r2SCAN run on BaIrO6Sb (No. 149) finished: Ba RMS displacement per axis at 298 K = 0.097 Å, Ir RMS displacement per axis at 298 K = 0.070 Å, Sb RMS displacement per axis at 298 K = 0.073 Å, O RMS displacement per axis at 298 K = 0.096 Å
r2SCAN+rVV10 run on AsHg3ISe4 (No. 186) finished: Hg RMS displacement per axis at 298 K = 0.178 Å, As RMS displacement per axis at 298 K = 0.131 Å, Se RMS displacement per axis at 298 K = 0.137 Å, I RMS displacement per axis at 298 K = 0.143 Å